First-principles data

Mo (Im-3m), cleavage through a sheet of W on Mo sites in the (100) plane, 2.52 W per nm² or 1 per 4 primitive cells of the plane, neutral cell, cut between atomic planes 1.58 Å apart by r²SCAN (remark: this method missed its lab check; r2SCAN probably overstates the clean faces' magnetism) -> relaxed ΔW_sep per W atom (bulk-to-surface E_seg, negative if embrittling) 0.45 eV, change in relaxed work of separation ΔW_sep/W_sep,0 relative to the pure crystal 2.7 %